Computed values

cubic cadmium telluride, Cd-site Zn, charge state q = 0 by PBEsol (remark: its small supercell probably lowers the symmetry; a lower structure may have been missed; this charge state may not be the stable one) → minimum principal value of the onsite force-constant tensor Φ$_{ii}$ of the zinc atom 4.6 eV/Å², on-site force constant of Zn along the intermediate principal axis 4.7 eV/Å², on-site force constant of Zn along the stiffest direction 4.7 eV/Å²
diamond cubic silicon, interstitial Zn, net charge: +1, unpaired electrons: 1 by PBEsol → isotropic on-site force constant of Zn 5.3 eV/Å²